{"compound": "Si–Si bond-breaking reaction in H2O solution between the OH⁻ anion and a corner SiH-Si unit of the H-saturated Si10 cage representing a silicon (111) facet", "system": "explicit solvation by 3 further H2O, 1 mol dm⁻³ etchant, by an associative mechanism", "method": "r2SCAN-D4/SMD//B3LYP-D4", "remark": "this method missed its lab check", "maximum Gibbs energy rise from the reactants or any minimum to a later transition state at 25 °C [kJ mol⁻¹]": 55.9, "common logarithm of the transition-state theory (TST) rate per bond per second in 1 molar etchant at 25 °C": 3.0}
{"compound": "amorphous Ga2O3", "system": "O atom (bonded to 3 Ga; 2.77 Å from the defect) at an O vacancy (charge +2; the missing O was bonded to 3 Ga; nearest metals Ga at 2.0 Å, Ga at 2.2 Å, Ga at 2.6 Å, Ga at 3.1 Å and Ga at 3.4 Å)", "method": "LAK on r2SCAN geometries", "remark": "such values missed their lab check; a learned potential made the glass", "C_Q(¹⁷O) [MHz]": 6.30}
{"compound": "cubic Y2O3", "space_group": "No. 206", "system": "O self-interstitial paired with the O self-interstitial, charge 0, C1 symmetry, local vibrational mode: the highest of 2, mainly a stretch of O-O", "method": "PBEsol at r2SCAN's lattice", "remark": "its lab check passed, but had no case like this", "ω_harm [cm-1]": 929}
{"compound": "zinc-blende InP", "space_group": "F-43m", "system": "C migration by the interstitial mechanism, path: the lowest for long-range travel, charge +2", "method": "DFT-HSE06", "diffusion energy barrier [eV]": 1.33}
{"compound": "gaseous MnCp(C2H4)(CO)2", "system": "name: dicarbonyl(cyclopentadienyl)(ethylene)manganese", "method": "ωB97M-V without VV10//ωB97X-D3(BJ)", "remark": "not checked against measurements", "mean static electronic polarizability volume α′ [Å³]": 19.3}
{"compound": "anatase TiO2:In,V (1 In and 1 V at Ti sites, 16-formula-unit cell)", "system": "energetically preferred among sampled configurations, mechanically free", "method": "DFT-PBEsol", "remark": "the same calculation in r2SCAN+rVV10 missed its lab check; these methods wrongly put other TiO2 phases below rutile", "E_rel (rutile reference) [meV per formula unit]": -39.3}
{"compound": "a shorted capacitor of polar (Pca21) Hf0.5Zr0.5O2 (001) between Mo(110) electrodes", "system": "8 cation planes thick, ordered alloy, bcc Mo strained to fit the film, abrupt single-domain model, polarization counted from cubic fluorite, with Zn in place of all the outermost cations and 1 O removed for each outermost cation at its top interface, polarized toward the top interface", "method": "LDA on r2SCAN+rVV10 geometries", "remark": "not checked against measurements; the film became distorted at an interface", "Δ(E_CBM − E_F) at the top interface relative to the stoichiometric termination [eV]": 0.19}
{"compound": "low-cristobalite SiO2(101) (single-silanol coverage: 4.9 nm⁻²)", "system": "band of the C-O stretch of O bonded to C and Hf (mixed with the rock of CH3 bonded to C; the lower in wavenumber of 2 such; 2 modes per cell) at the reacting site after the step O-H* + Hf(OiPr)4 → O-Hf(OiPr)3* + iPrOH, supercell cross-section 1.6 nm²", "method": "r2SCAN+rVV10", "remark": "the product may have lower forms", "bond length averaged over the stretching bonds [Å]": 1.425, "Cartesian IFC between the bonded atoms in the bond direction [eV/Å²]": 16.6, "weight of the assigned motion in the band [%]": 40}
{"compound": "Co", "space_group": "P63/mmc", "system": "(30-32) surface, unreconstructed, terrace ending in a close pair of planes, vicinal to (10-11), second lowest-energy edge termination in PBEsol, whose least coordinated atom is Co with 6 neighbours", "experimental value": "Co (phase not stated): work function = 5 eV (typical literature value)", "method": "DFT-PBEsol", "remark": "not checked against measurements", "work function [eV]": 4.69}
{"compound": "a-InZnO (In:Zn = 2:1)", "system": "In atom (bonded to 5 O; 3.70 Å from the defect) at an O vacancy (charge +2; the missing O was bonded to 3 In and 1 Zn; nearest metals In at 2.3 Å, In at 2.3 Å, In at 2.6 Å, Zn at 2.7 Å and In at 3.3 Å)", "method": "DFT-r2SCAN", "remark": "such values missed their lab check, which had only other elements; a learned potential made the glass; includes a lasting rearrangement of the glass", "C_Q(¹¹⁵In) [MHz]": 199, "asymmetry η_Q of the quadrupole coupling tensor": 0.31}
{"compound": "acetic acid adsorbed on bare tetragonal W2N(001), of the β-Mo2N type", "system": "coverage 0.68 per nm², reacted: split into C2H3O (on W) and OH (on W), 1 C-O bond opened", "method": "rev-vdW-DF2", "remark": "the same calculation in r2SCAN+rVV10 missed its lab check; the surface is metastable, as it has a lower form; other products may be lower", "reactive chemisorption energy, gas-phase reference (negative = exothermic) [eV]": -2.63}
{"compound": "diffusion of the pair of substitutional Zn and a vacancy on Al sites in bulk CsCl-type IrAl", "method": "RPBE", "remark": "not checked against measurements", "energy barrier for migration [eV]": 2.28}
{"compound": "InMe3 adsorbed on fluorinated α-Al2O3(0001), with 5.1 terminal F and 5.1 bridging F per nm²", "system": "coverage 0.73 per nm², intact", "method": "r2SCAN+rVV10", "remark": "partly dissociated, with a bond stretched by over 18%; at best metastable, as a reacted form is lower in r2SCAN+rVV10; a bond of the surface opens", "surface preparation energy (distortion to the adsorption geometry) [eV]": 2.14, "energy cost of distorting the adsorbate from its free geometry to its adsorbed geometry [eV]": 1.83, "interaction energy of adsorbate and substrate frozen in their adsorbed geometries [eV]": -5.45, "adsorption energy contribution from nonlocal vdW correlation [eV]": -0.36}
{"compound": "zircon-type ZrSiO4", "system": "O vacancy paired with H at an interstitial site, charge 0, spin 1/2, about Cs symmetry, nucleus: Zr with 7 O at 2.09 to 2.30 Å and 1 H at 2.36 Å, 3.76 Å from the atom with the most spin", "method": "PBEsol on HSE06 geometries", "remark": "hardly checked against measurements for such a metal; this charge is never the stable one; the orbital term is left out, and may be large; the isotropic part lacks core polarization", "⁹¹Zr anisotropic hyperfine coupling constant b (A∥ = a + 2b) [MHz]": 8.90}
{"compound": "Pca2_1 ZrO2 (001) slab in vacuum (6 cation layers)", "system": "polarization along the c axis, 1×2 cell, 2 added OH⁻ ions on the positive face and 2 added H⁺ ions on the negative face, 1 Y_Zr with 1 H_i in the 53 Å² cell, dopants in the outer cation layer of the positive polar surface", "method": "r2SCAN+rVV10", "remark": "not checked against measurements; includes a lasting rearrangement of the host", "mean change on doping in the bond vectors of cation layer 1, counted from the polarization's positive face [Å]": 0.21, "mean change on doping in the bond vectors of cation layer 2, counted from the polarization's positive face [Å]": 0.10, "mean change on doping in the bond vectors of cation layer 3, counted from the polarization's positive face [Å]": 0.04, "mean change on doping in the bond vectors of cation layer 4, counted from the polarization's positive face [Å]": 0.01, "mean change on doping in the bond vectors of cation layer 5, counted from the polarization's positive face [Å]": 0.01, "mean change on doping in the bond vectors of cation layer 6, counted from the polarization's positive face [Å]": 0.00}
{"compound": "the gas-phase protolysis MoO2F2 + CH3CH(CH3)OH → MoO2(CH3CH(CH3)O)F + HF", "method": "r2SCAN-D4//ωB97X-D3(BJ)", "remark": "the same calculation in ωB97M-V missed its lab check on transition metals' reaction enthalpies", "heat of reaction ΔH at 298 K [kJ mol⁻¹]": -1.1}
{"compound": "layered hexagonal (held flat) AlN with Zn on 8.33% of the cation sites and Zr on 8.33% of the cation sites", "system": "clamped to the wurtzite phase's (0001) plane at -1% biaxial strain, one quasi-random Al40Zn4Zr4N48 cell", "method": "HSE06 on r2SCAN+rVV10 geometries", "remark": "this method missed its lab check", "computed energy band gap (counting any defect levels) [eV]": 2.93}
{"compound": "gas-phase ligand-exchange reaction BCl2CH2CH3 + Zn(C2H5)2 → BCl(CH2CH3)2 + Zn(C2H5)Cl", "method": "transition-state theory with Eckart tunneling on r2SCAN-D4//ωB97X-D3(BJ)", "remark": "not checked against measurements", "log10 k at 100 °C (high-pressure limit, k in cm³ molecule⁻¹ s⁻¹)": -16.9, "log10 k at 200 °C (high-pressure limit, k in cm³ molecule⁻¹ s⁻¹)": -16.7, "log10 k at 300 °C (high-pressure limit, k in cm³ molecule⁻¹ s⁻¹)": -16.5, "log10 k at 400 °C (high-pressure limit, k in cm³ molecule⁻¹ s⁻¹)": -16.4}
{"compound": "the reaction CH3CH2OH* → CH2CH2OH* + H* on Ir(111) precovered with 7.8 Cl per nm²", "system": "1.03 nm² cell", "method": "rev-vdW-DF2", "remark": "the barrier may be too high, as the path starts above the reactants' lowest state; the search may have missed a lower arrangement of the layer", "carbon-hydrogen distance in the activated complex (bond being broken) [Å]": 1.51, "rigid-slab imaginary frequency at the first-order saddle point, given as a positive number [cm-1]": 770, "transition-state net Bader charge of the adsorbate [e]": 0.23, "zero-point energy correction to the forward activation energy [eV]": -0.10}
{"compound": "unpassivated (0001) face of hexagonal La2O3", "system": "ordered monolayer of the phosphonic acid C8H19O3P (R-PO(OH)2 → RPO3H* + H*, R = octyl, H* on a surface anion), coverage 4.99 molecules nm⁻², 2 per surface cell", "method": "rev-vdW-DF2", "remark": "not checked against measurements; protons moved, so the layer isn't quite the equation's product; includes a rearrangement of the surface", "grafting energy per molecule from the vapour onto the ungrafted surface (favourable when negative) [eV]": -2.99, "SAM formation energy per area vs the unfunctionalized surface and gas-phase precursor (favorable when negative) [eV/nm²]": -14.9}
{"compound": "perovskite SrHfO3 with 2 In substituting for Hf and 1 O vacancy per 8 formula units", "system": "lowest-energy config. found, stress = 0, SG Pm, pseudocubic a ≤ b ≤ c, single domain, 0 K, const. strain", "method": "r2SCAN+rVV10 with PBEsol's Born charges and ε∞", "remark": "this method missed its lab check", "average static permittivity ⟨ε_s⟩": 23.6, "static dielectric constant along a": 25.3, "zero-frequency dielectric constant for E ∥ b": 22.8, "static dielectric constant along c": 22.6}
{"compound": "amorphous multicomponent oxide with In, Ga and Zn cations in a mole ratio of 1:4:1", "system": "O atom (bonded to 1 In and 3 Ga; 3.34 Å from the defect) at an O vacancy holding one H (charge -1; as H on metal; the missing O was bonded to 1 In and 2 Ga; nearest metals In at 1.8 Å, Ga at 1.8 Å, Ga at 2.4 Å, Ga at 3.2 Å and Ga at 3.3 Å)", "method": "HSE06 on r2SCAN geometries", "remark": "such values missed their lab check; a learned potential made the glass; metals trap two of the electrons, and in HSE06 such forms are almost never as stable as charge +1", "C_Q(¹⁷O) [MHz]": 3.11}
{"compound": "RuSi", "space_group": "Pm-3m", "system": "in compression along [111], other stresses relaxed", "method": "RPBE", "remark": "past the first instability in r2SCAN", "compressive Cauchy stress at a compressive strain of 24% [GPa]": 275.3, "compressive Cauchy stress at a compressive strain of 26% [GPa]": 325.2, "compressive Cauchy stress at a compressive strain of 28% [GPa]": 381.7, "compressive Cauchy stress at a compressive strain of 30% [GPa]": 445.5}
{"compound": "CH3OH* → CH3* + OH* on CH2CHCHCH2-precovered Mo(110) (1.8 CH2CHCHCH2/nm²)", "system": "cell cross-section 1.12 nm^2", "method": "rev-vdW-DF2", "remark": "this method missed its lab check on clean surfaces' barriers; the layer has a lower arrangement that the search missed", "activation energy from the adsorbed reactant [eV]": 0.99, "transition-state energy relative to the separately adsorbed products [eV]": 2.92, "transition-state energy relative to that on the clean surface, both referenced to the gas phase [eV]": 0.09}